When Cs2CaICl3 [Immm] is calculated with r²SCAN (remark: doubtful: the cell and its end members may not have kept one structure), the mixing enthalpy with respect to I4/mmm Cs2CaI4 and I4/mmm Cs2CaCl4 is 63.04 meV per atom.
When Cs2CaI2Cl2 [I4/mmm] is calculated with r²SCAN (remark: doubtful: the cell and its end members may not have kept one structure), the mixing enthalpy with respect to I4/mmm Cs2CaI4 and I4/mmm Cs2CaCl4 is 76.91 meV per atom.